PBEsol on r²SCAN geometries gives interstitial O (3.0 Å into the electrode from the electrode's outer plane that the polarization points towards; nearest its centre are O at 0.0 Å, W at 2.0 Å and W at 2.0 Å) in a stack of orthorhombic Hf$_{0.5}$Zr$_{0.5}$O$_2$ sandwiched between W(001) electrodes with 6.0 additional O atoms/nm² (remark: atoms' shifts narrowly missed their lab check; one small model of the interface; the stack has a lower, rebuilt form) a defect-induced initial-state W 4f binding-energy shift averaged over 2 atoms 3.6 Å from the defect center (lower-valued of 2 site types at that distance) of 0.01 eV, an initial-state W 4f BE shift due to the defect for the atom with the higher of 2 distinct values 3.6 Å from its center of 0.05 eV, an initial-state contribution to the defect-induced W 4f binding-energy shift ΔE$_B$ of an individual atom 3.7 Å from the defect center (algebraically lower of 2 distinct shifts at that distance) of -0.08 eV, an initial-state W 4f BE shift due to the defect for the atom with the higher of 2 distinct values 3.7 Å from its center of 0.02 eV and an initial-state W 4f XPS shift produced by the defect at a single atomic site 3.9 Å from its center of 0.02 eV.